First-principles data

At the DD-r2SCAN level, O on As's site next to a vacancy of As in zinc-blende GaAs in F-43m (net spin 0 μB at charge 0 and 1 μB at charge -1) (remark: one charge is never the lowest (negative U); the same atoms are lower as another defect; such values missed their lab check) shows a relaxation energy (charge 0, from the geometry of charge -1) of 0.36 eV, a Huang Rhys factor (charge 0, from the geometry of charge -1) of 28, an effective phonon energy (charge 0, along the 0/-1 configuration coordinate) of 13 meV, a relaxation energy (charge -1, from the geometry of charge 0) of 0.35 eV, a Huang Rhys factor (charge -1, from the geometry of charge 0) of 25 and an effective phonon energy (charge -1, along the 0/-1 configuration coordinate) of 13 meV.
At the optB88-vdW//rev-vdW-DF2 level, the reaction Al(hfac)* → Al* + hfac* on Al-terminated θ-CuAl2(001) precovered with 8.2 F per nm² (1.83 nm² cell, hfac: hexafluoroacetylacetonate) (remark: the same calculation in rev-vdW-DF2 missed its lab check on clean surfaces' barriers; the surface itself rearranges; the barrier may be too high, as the path starts above the reactants' lowest state; the layer rearranges into a higher form than its reference, and a lower one may exist; may include a further rebuilding of the surface) shows an activation barrier from the adsorbed reactant of 1.42 eV.
According to DFT-PBEsol, an Al adatom on Rh(110) (remark: the same calculation in r2SCAN+rVV10 missed its lab check on metal adatoms) has an adsorption energy from the free atom (negative if bound) of -5.593 eV.
According to DFT-r2SCAN, an O atom (bonded to 3 In and 1 Zn; 3.72 Å from the defect) at an O vacancy (charge 0; the missing O was bonded to 2 In and 1 Ga; nearest metals In at 1.5 Å, In at 1.8 Å, Ga at 2.2 Å, In at 3.6 Å and Ga at 3.7 Å) in amorphous phase of In-Ga-Zn-O with 3:2:1 cation stoichiometry (remark: such values missed their lab check; a learned potential made the glass; the structure isn't a minimum in HSE06) has a quadrupole coupling C_Q of ¹⁷O of 3.46 MHz and a field-gradient asymmetry η of 0.46.
At the rev-vdW-DF2//r2SCAN+rVV10 level, the reaction O(surface) + Br2(g) → 2 Br(surface) + 1/2 O2(g) on initially clean monoclinic WO3(001) with 0.9 × 10¹⁴ O atoms per cm² replaced, each by 2 Br atoms (in-plane supercell area: 1.08 nm2) (remark: not checked against measurements) shows a mean reaction energy (from zero up to this coverage) of 1.15 eV.
At the HSE06//r2SCAN+rVV10 level, hydroxylated monoclinic ZrO2(001), with 7.5 bridging OH per nm², after replacing 0.9 OH per nm² by Cl (1.07 nm² cell) shows a shift of the vacuum level from the unmodified surface (against the potential deep in the slab) of 0.33 eV.
According to r2SCAN+rVV10, a freestanding Hf0.5Zr0.5O2 membrane with (101) faces and 8 cation layers, derived from the centrosymmetric Pbcn polymorph (indexed using lattice parameters 4.9, 5.7 and 5.2 Å, alternating planes of hafnium and zirconium, uptake of 3 H2O per 41 Å² cell on each face) (remark: not checked against measurements) has a surface stress along the cell's 5.69 Å edge (positive if tensile) of 0.58 N/m, a surface stress perpendicular to the cell's 5.69 Å edge (positive if tensile) of 0.30 N/m and a magnitude of the shear surface stress along the cell's 5.69 Å edge of 0.36 N/m.
At the r2SCAN ΔSCF on r2SCAN+rVV10 geometries level, a C atom (in C5HF6O2; bonded to H and 2 C, and to Si of the surface) of reacted hexafluoroacetylacetone (enol) (split into C5HF6O2 (on N and Si) and H (on N)) on bare β-Si3N4(0001) (coverage 0.67 per nm²) (remark: its lab check passed, but had no case like this; the surface is metastable, as it has a lower form; other products may be lower) shows a core-level C 1s binding energy (from the vacuum level of the adsorbate-free surface, calibrated to one measured line) of 290.18 eV.